Calculated properties

Compound; Space group; Method; Result
C₁₂H₂₃N₂P; Cmc2₁, No. 36; r2SCAN+rVV10 shifted to the HSE06 gap; "index of refraction along a at a wavelength of 589 nm 1.62; n (E ∥ b, λ = 589 nm) 1.83; c-axis refractive index at 589 nm 1.68"
Ta2Co5AlB2; P4/mbm; r²SCAN; volume 10.9 Å^3/atom
CuNi₆Sc₁₂; Im3̄, No. 204; r²SCAN; heat of formation -0.29 eV per atom
Ca₂FeNb₂O₈; C2/c, No. 15; r2SCAN+U; "avg. Bader vol. (Ca) 11.5 Å³; avg. Bader vol. (Fe) 10.4 Å³; avg. Bader vol. (Nb) 9.5 Å³; avg. Bader vol. (O) 13.6 Å³"